Simulation summary

Task: estimate the DFT-PBEsol result for rock-salt ZrC [Fm-3m].
Answer: elastic modulus C33 499 GPa, elastic modulus C44 155 GPa and elastic modulus C66 155 GPa
In the lab, it shows a C44 of 159.3 GPa (rock salt, single crystal).

Task: estimate the vdW-DF2 result for antifluorite magnesium plumbide.
Answer: elastic modulus C33 42.3 GPa, elastic modulus C44 19.2 GPa and elastic modulus C66 19.2 GPa
In experiments on it, the C44 is 30.9 GPa.

Q: What does AM05 give for body-centered cubic vanadium?
A: The elastic modulus C33 is 293 GPa, the elastic modulus C44 is 23.1 GPa and the elastic modulus C66 is 23.1 GPa.
When it is measured, the C44 is 43 GPa (single crystal, 300 K).

Task: estimate the vdW-DF3-opt2 result for monoclinic calcium titanium silicate [C2/c].
Answer: elastic modulus C33 244 GPa, elastic modulus C44 49.1 GPa and elastic modulus C66 63.3 GPa

Task: estimate the r2SCAN0 result for cubic spinel zinc gallate.
Answer: elastic modulus C33 294 GPa, elastic modulus C44 128 GPa and elastic modulus C66 128 GPa

Q: What does hybrid DFT (HSE06) give for cubic scandia [Ia-3]?
A: The elastic modulus C33 is 292 GPa, the elastic modulus C44 is 94.7 GPa and the elastic modulus C66 is 94.7 GPa.

Task: estimate the AM05 result for rock-salt vanadium nitride [Fm-3m].
Answer: elastic modulus C33 686 GPa, elastic modulus C44 132 GPa and elastic modulus C66 132 GPa
Experiment gives VN (cubic, Fm-3m) a C44 of 138 GPa (epitaxial single-crystal film on MgO(001), 1.2 um thick, SAW velocity directional variation).